Q: What does r²SCAN+SOC give for ZrHfRu [I4mm]?
A: The heat of formation is -0.48 eV/atom.

Task: estimate the HSE12 result for Zn2GeSiN4 [Pm].
Answer: computed bandgap 2.39 eV